vdW-DF2 run on Sr2FeO3F (I4mm, #107) finished: maximum spin magnetic moment on a single atom = 3.446 μB
PBEsol run on Sn2Si5CGe6 (P1, #1), neutral interstitial Cu atom, 28-atom cell finished: calculated occupied-unoccupied gap = 0.000 eV
PBEsol run on LiAgAl2S4 (I-4) finished: bulk modulus K = 59 GPa
r²SCAN+rVV10 run on Ti3Pd2 (P4/mmm, #123), (110) facet, 4.0 Å film finished: calculated band gap = 0.00 eV
HSE06 run on CuZn2AlSe4 (Pm, #6) finished: volume per atom = 22.6 Å³ per atom
HISS run on CuCdAlS3 (Cm), (010) surface, 5.7 Å film finished: ionization potential (IP) = 6.38 eV
HSE06 run on Ge3Se4 (C2/m, #12), (110) facet, 7.1 Å film finished: D(E) averaged from about 0.2 eV below to about 0.2 eV above E_F = 0.254 states/eV per atom
MACE-MPA-0 (machine-learned potential) run on Mo2AlC (R3m, #160), Mn-for-Mo substitution (site 2 of 2), 1 in 14 finished: substitution energy E_sub = 0.20 eV
r2SCAN run on Y7CoIrTe2 (Cm, #8) finished: calculated band gap = 0.00 eV
HSE06 run on PbSnS2 (P3m1, #156) finished: D(E) averaged from about 0.4 eV below to about 0.4 eV above E_F = 0.012 states/eV per atom
PET-OMat-S (machine-learned potential) run on L10 AuCu, Sb-for-Au substitution, 1 in 16 finished: substitution energy E_sub = 0.54 eV
PBEsol run on Sr4Pt3Ga (Pmm2, #25), neutral Ga-on-Pt antisite defect (next to 2 Ga), 32-atom cell, from the pure elements finished: defect formation energy = 1.06 eV
r²SCAN+SOC run on Hf2Ta2WC5 (R-3m, #166), neutral W vacancy, 40-atom cell finished: D(E) averaged from about 0.4 eV below to about 0.4 eV above E_F = 0.247 states/eV per atom
PBEsol run on NaCuZr2F11 (P-1, #2) finished: maximum spin magnetic moment on a single atom = 0.749 μB
r2SCAN run on Ba2AuCu (R3m, #160), (11-20) facet, 4.5 Å film finished: E_vac − E_F = 2.66 eV
PBEsol run on AuAlS2 (P2/c, #13), (110) facet, 6.3 Å film finished: ionization potential (IP) = 6.53 eV
r2SCAN run on Co4Pt3 (I4/mmm) finished: D(E) averaged from about 0.2 eV below to about 0.2 eV above E_F = 0.788 states/eV per atom, degree of spin polarisation around E_F = -61.43 %, maximum spin magnetic moment on a single atom = 2.076 μB
HSE06 run on Ba2CrO3F (P4/nmm), (100) surface, 9.8 Å film finished: calculated band gap = 2.25 eV
HSE06 run on InGa2As3 (Pmm2) finished: calculated maximum gap around the Fermi energy = 0.822 eV, calculated occupied-unoccupied gap = 0.822 eV
PBEsol run on tetragonal LaVO4 (I41/amd), K substituting for La, 1 in 6 finished: a-axis lattice constant = 7.465 angstrom, unit-cell edge length c = 6.541 angstrom, average distance from the impurity site to the 8 nearest atoms = 2.620 angstrom, relative variation of the volume per atom = 1.708 %
PBEsol run on CaPtAs (P-6m2, #187), (11-20) facet, 8.4 Å film finished: E_vac − E_F = 4.09 eV
PBEsol run on La2Sc2N2O3 (Cm, #8) finished: formation energy = -2.52 eV atom⁻¹
r2SCAN run on Y2Sb4O8BrCl (I4/mmm) finished: bulk modulus K = 83 GPa
PBEsol run on BaSrUNiO6 (F-43m, #216) finished: volume per atom = 13.7 Å³ per atom
HSE06+D3 run on silicon monotelluride (C2, #5), two-dimensional crystal, 3 layers finished: ionization potential (IP) = 4.44 eV
M05-2X run on LiNbO3-type LiUO3, Na-for-Li substitution, 1 in 8 (remark: doubtful) finished: calculated maximum gap around the Fermi energy = 7.909 eV
N12 run on scheelite-type yttrium orthovanadate (I4_1/a, #88) finished: calculated E_g^dir = 2.770 eV [experiment: YVO4 (I41/amd): band gap 3.7 eV (host lattice of activated phosphor)]
HSEsol run on BaSr2ZnF8 (P2/m), neutral F vacancy (3-fold site), 36-atom cell finished: calculated maximum gap around the Fermi energy = 4.828 eV, calculated occupied-unoccupied gap = 1.529 eV, total magnetization of the cell = 1 μB, maximum spin magnetic moment on a single atom = 0.163 μB
r2SCAN run on ScTiCo2 (Fm-3m, #225), (110) facet, 8.5 Å film (remark: doubtful) finished: E_vac − E_F = 4.00 eV
LDA run on L12 MnPt3 (Pm-3m), Fe substituting for Mn, 1 in 8 finished: degree of spin polarisation around E_F = 29.66 %, total magnetization of the cell = 33.35 μB, maximum spin magnetic moment on a single atom = 3.644 μB
r2SCAN run on Sr2Pd3AsP2 (Immm), neutral Sr vacancy (next to 4 As, 2 P and 8 Pd), 32-atom cell finished: average nearest-neighbor outward relaxation at the defect site = -0.012 angstrom, max. displacement of host atoms = 0.080 angstrom
DD-r²SCANH run on cubic barium stannate, Ti-for-Ba substitution, 1 in 7 (remark: doubtful: the moment doesn't fit the electron count, so bands are partly filled on this k-mesh) finished: calculated maximum gap around the Fermi energy = 2.669 eV, calculated occupied-unoccupied gap = 0.000 eV, total magnetization of the cell = 1.75 μB, maximum spin magnetic moment on a single atom = 1.177 μB [experiment: undoped BaSnO3 (perovskite, Pm-3m): band gap 3.0 eV (approximate)]